{"compound": "orthorhombic NiSi (nickel monosilicide)", "space_group": "Pnma", "system": "suspended (100)-oriented film, 1.28 nm in thickness,, 20 atomic planes, both surfaces ending in Si 0.87 Å above the adjacent Ni plane as cut, ordered Cl overlayer adsorbed on the upper surface at a coverage of 5.4 atoms nm⁻²", "method": "RPBE on rescaled r²SCAN geometries", "remark": "not checked against measurements", "adsorption energy per Cl atom (against ½ Cl2, negative if bound, without zero-point energy) [eV]": -1.85}